DFT results

1. trigonal P (phosphorus) (P-3m1, No. 164): LDA density of states within about 0.4 eV of the Fermi level 0.133 states/eV per atom
2. monoclinic Ni6Sc4TiV (C2/m, No. 12): optB86b-vdW density of states within about 0.4 eV of the Fermi level 0.875 states/eV per atom
3. TaW3Si8 (Pmmm): SCAN density of states within about 0.4 eV of the Fermi level 0.195 states/eV per atom
4. monoclinic As3CuPb2 (Cc, No. 9), biaxially strained by -1.5% in the (010) plane: PBEsol density of states within about 0.4 eV of the Fermi level 0.260 states/eV per atom, energy relative to the unstrained cell 3.535 meV/atom, mean in-plane stress, positive in tension -1.404 GPa